First-principles data

Formula & Symmetry & Theory & Drude plasma energy ħΩ_p [eV] & rms electron group velocity at E$_F$ [×10⁵ m/s] & Figure of merit ρ$_{0λ}$ [×10⁻¹⁶ Ω m²] & Minimum plasma energy ħω_p [eV] & ħω_p (max) [eV] & Figure of merit ρλ along the optimal transport axis [×10⁻¹⁶ Ω m²] \\
\hline
LiBa5Nb4O15 & R-3m & DFT-r2SCAN & 1.46 & 3.37 & 80.8 & 0.31 & 1.77 & 55.1 \\
Ni$_7$ZnAs$_2$ (nickel zinc arsenide) & I4/mmm & DFT-r2SCAN & 4.01 & 4.00 & 13.3 & 3.75 & 4.49 & 10.7 \\
Y2Zn3Ge & Fmmm & DFT-r2SCAN & 3.51 & 4.09 & 17.7 & 2.96 & 3.99 & 13.4 \\
ScAu2In & P4/mmm & DFT-r2SCAN & 5.53 & 7.77 & 13.2 & 5.17 & 5.70 & 12.6 \\
BaRh$_3$In$_2$ intermetallic & P6/mmm & DFT-r2SCAN & 4.75 & 5.79 & 14.6 & 3.14 & 6.93 & 7.80 \\
MgVPd14 & P4/mmm & DFT-r2SCAN & 4.05 & 3.04 & 11.2 & 3.57 & 4.28 & 10.1 \\
Ti$_3$RhIr$_2$ intermetallic & P4/mmm & DFT-r2SCAN & 4.90 & 3.93 & 9.04 & 4.76 & 5.15 & 8.76 \\
ScSnTe$_3$ (scandium tin telluride) & P2$_1$/m & r²SCAN+rVV10 & 1.77 & 2.55 & 43.7 & 1.07 & 2.30 & 26.9 \\
La$_6$Zn$_2$Ga intermetallic & Fmmm & DFT-r2SCAN & 3.51 & 4.54 & 19.2 & 3.19 & 3.78 & 16.9 \\
Nb$_5$Fe$_4$Si$_4$ (niobium iron silicide) & I4/m & DFT-r2SCAN & 1.88 & 2.07 & 30.8 & 1.85 & 1.93 & 29.9 \\
Sr$_2$CuIn$_3$ intermetallic & Fmmm & DFT-r2SCAN & 3.85 & 5.50 & 20.4 & 3.47 & 4.47 & 14.6 \\
ScNiSi (scandium nickel silicide) & Pnma & DFT-r2SCAN & 3.37 & 3.83 & 17.2 & 2.38 & 4.59 & 9.37 \\
V$_3$NiAl intermetallic & P2$_1$/m & DFT-r2SCAN & 1.74 & 1.77 & 30.5 & 1.12 & 2.13 & 21.7 \\
Zr$_2$GaSi (zirconium gallium silicide) & P2$_1$/m & DFT-r2SCAN & 3.69 & 4.98 & 18.4 & 2.63 & 4.95 & 10.3 \\
LiMgGa$_4$ intermetallic & P$\bar{6}$m2 & DFT-r2SCAN & 5.27 & 8.69 & 16.3 & 5.21 & 5.40 & 15.9 \\
Ag2SbAsSe4 & Imma & DFT-r2SCAN & 1.09 & 3.77 & 169 & 0.94 & 1.34 & 128 \\
La$_2$ZnScS$_5$ (lanthanum zinc scandium sulfide) & Cmc2$_1$ & DFT-r2SCAN & 2.35 & 4.91 & 45.4 & 0.71 & 3.16 & 26.2 \\
CaZn$_4$ intermetallic & I4/mmm & DFT-r2SCAN & 7.31 & 8.99 & 8.75 & 6.90 & 7.50 & 8.06 \\
MnFe$_6$Ge$_6$ (manganese iron germanide) & Immm & DFT-r2SCAN & 4.26 & 4.92 & 14.7 & 3.43 & 5.54 & 9.54 \\
Ta2NiB2 & Immm & DFT-r2SCAN & 4.58 & 4.63 & 11.2 & 3.78 & 5.30 & 8.59 \\
Nb6MoRu3 & P21/m & DFT-r2SCAN & 3.68 & 4.63 & 18.2 & 3.39 & 3.93 & 15.5 \\
Y$_2$MgRh$_3$Ge$_4$ (yttrium magnesium rhodium germanide) & P$\bar{4}$m2 & DFT-r2SCAN & 4.28 & 5.02 & 14.4 & 2.53 & 4.93 & 11.1 \\
Ca2MnIrO6 & C2/m & r²SCAN+U & 0.48 & 1.03 & 249 & 0.38 & 0.58 & 170 \\
CaY$_2$Zn$_2$ intermetallic & P4/mbm & DFT-r2SCAN & 2.38 & 2.61 & 25.4 & 1.63 & 3.42 & 14.4 \\
Ti$_4$VNi$_3$ intermetallic & P4/mmm & DFT-r2SCAN & 3.08 & 2.16 & 12.3 & 3.02 & 3.20 & 10.7 \\
Y6GaTe3S2 & C2/m & r²SCAN+rVV10 & 3.52 & 5.57 & 22.8 & 2.36 & 4.06 & 16.9 \\
SrMg$_4$Pt intermetallic & Pmma & DFT-r2SCAN & 4.33 & 5.73 & 16.3 & 3.47 & 4.80 & 13.9 \\
CaPd6Cu6 & Immm & DFT-r2SCAN & 4.17 & 5.72 & 17.6 & 4.10 & 4.30 & 16.7 \\
Na2ZnSn3 & Cm & DFT-r2SCAN & 2.46 & 5.62 & 47.5 & 1.80 & 3.03 & 32.6 \\
Ca2ReN3 & C2/c & DFT-r2SCAN & 1.00 & 2.42 & 132 & 0.70 & 1.41 & 76.7 \\
Ca$_2$Al$_5$ intermetallic & C2/m & DFT-r2SCAN & 4.29 & 7.16 & 20.1 & 3.33 & 4.96 & 15.8 \\
CaY2Ag6 & P6/mmm & DFT-r2SCAN & 4.44 & 5.53 & 14.8 & 3.40 & 4.88 & 12.9 \\